Calculated properties

DD-PBE0 on HSE06 geometries gives a vacancy of N next to a vacancy of Si in Si2N2O (Cmc21) (charge +1, spin 1, about C1 symmetry) a net spin on all the N atoms of 1.80 electrons, a net spin on all the O atoms of 0.14 electrons and a net spin on all the Si atoms of 0.06 electrons.
PBEsol on HSE06 geometries gives interstitial tantalum (Ta_i) in β-silicon nitride (P63/m) (+2 charge state, S = 3/2, symmetry close to S6) a net spin on all the N atoms of 0.59 electrons, a net spin on all the Si atoms of 0.28 electrons and a net spin on all the Ta atoms of 2.12 electrons.